Simulation summary

C12H20CoN2O12 in C2/m, at 0.5 GPa by vdW-DF-C09 → largest spin moment on one atom 2.647 μB
wurtzstannite MnCu2GeSe4 by r2SCAN → largest spin moment on one atom 4.352 μB
V5MgO12 in C2 by r2SCAN+D3(BJ)-ATM → largest spin moment on one atom 1.735 μB
Pd2Pt3Fe2 in C2/m, ↑↑↓ spin order by SCAN+rVV10 → largest spin moment on one atom 3.391 μB, energy relative to the parallel start 197.3 meV per Fe atom